DFT results

When the band of the Si-O stretch of OH bonded to Si (mixed with the motion of the slab's own bonds; 2 modes per cell) at the reacting site before the step O-HfBr3* + NH3 → O-HfBr2(NH2)* + HBr (earlier: HfBr4 binds at O-H and loses Br as HBr) on SiO2(101) (α-cristobalite, 4.9 single silanols/nm²) (1.6 nm² per periodic cell) is calculated with r2SCAN+rVV10 (remark: not checked against measurements), the out-of-plane IR intensity per cell is 19 km/mol.
We ran rev-vdW-DF2 on the band of the Si-N stretch of NH2 bonded to Si (2 modes per cell) at the reacting site after the step N-H* + SiPh(OMe)3 → N-SiPh(OMe)2* + MeOH on (0001) face of beta-Si3N4 carrying 6.0 NH2 sites and 6.0 NH sites per nm² (1.5 nm² per periodic cell) (remark: not checked against measurements; the product may have lower forms) and found that its out-of-plane IR intensity per cell is 24 km/mol.